First-principles data

compound	symmetry	theory	formation energy per atom [eV per atom]
HoAsS	Pnma	DFT (r2SCAN)	-1.8